Computed values

Task: estimate the AM05 result for LiIr in P-6m2.
Answer: resistivity times mean free path, ρλ (along c) 893.7 10⁻¹⁶ Ω m²

Task: estimate the PBEsol result for HfZrZn in P6₃/mmc (lattice parameters set to HfZrAl values).
Answer: density of states within about 0.2 eV of the Fermi level 1.295 states/eV per atom, Drude plasma energy (mean over directions) 3.744 eV, Drude plasma energy (in the basal plane) 3.402 eV, Drude plasma energy (along c) 4.347 eV, resistivity times mean free path, ρλ (mean over directions) 11.14 10⁻¹⁶ Ω m² and resistivity times mean free path, ρλ (in the basal plane) 13.11 10⁻¹⁶ Ω m²

Q: What does PBEsol give for Au₂AgGa in P4/mmm?
A: The density of states within about 0.2 eV of the Fermi level is 0.370 states/eV per atom, the mean Fermi velocity is 9.384 10⁵ m/s, the Drude plasma energy (mean over directions) is 8.280 eV, the Drude plasma energy (in the basal plane) is 8.610 eV, the Drude plasma energy (along c) is 7.577 eV and the resistivity times mean free path, ρλ (mean over directions) is 8.300 10⁻¹⁶ Ω m².

Task: estimate the PBEsol result for MgHgGe₂As₄ in I-4 (-1.2% [001] uniaxial strain).
Answer: energy relative to the unstrained cell 0.456 meV/atom and uniaxial stress, positive in tension -0.483 GPa

Task: estimate the SevenNet-0 (machine-learned potential) result for V₄Co₄SiGe₃ in P-43m (external pressure of 16 GPa).
Answer: lowest optical phonon at the zone centre (negative if imaginary) 123.0 cm⁻¹

Task: estimate the PBEsol result for SrLaZnIn in F-43m (remark: without LO-TO splitting).
Answer: top optical phonon 126 cm-1

Task: estimate the rMGGAC result for Hf4C2SbTe in P-6m2.
Answer: density of states within about 0.2 eV of the Fermi level 0.289 states/eV per atom

Task: estimate the HSE06 result for Sc₂RuPt in P4/mmm.
Answer: density of states within about 0.2 eV of the Fermi level 0.186 states/eV per atom

Q: What does MACE-MPA-0 (machine-learned potential) give for ZrPd₂Ga in P6₃/mmc?
A: The energy of formation is -0.77 eV/atom.

Q: What does r2SCAN give for hcp Au in P6₃/mmc (remark: without LO-TO splitting)?
A: The top optical phonon is 134 cm-1.

Task: estimate the r2SCAN result for Ca₂CdS₃ in Immm.
Answer: lowest optical phonon at the zone centre (negative if imaginary) -108.7 cm⁻¹

Task: estimate the r2SCAN result for Zr₅Ru₃ in P4/mmm (-1.5% [110] uniaxial strain).
Answer: lattice constant a 3.267 Å, lattice constant c 13.88 Å, density 8.512 g/cm³, mean distance to the nearest neighbour 2.801 Å, shortest distance from Zr to its first shell of neighbours 2.799 Å and longest distance from Zr to its first shell of neighbours 3.702 Å

Q: What does r²SCAN+D3(BJ)-ATM give for Ta₃Nb₂Bi in Cmmm?
A: The theoretical band gap is 0.00 eV.

Q: What does mTASK give for Ge₃Se₄ in Pbam?
A: The density of states within about 0.4 eV of the Fermi level is 0.128 states/eV per atom.

Q: What does HSE06 give for HfAgPtZn in I-4m2?
A: The energy of formation is -0.54 eV/atom.

Q: What does r²SCAN+D4 give for Li₂MgH₄ in I4/mmm?
A: The volume is 10.1 Å³/atom.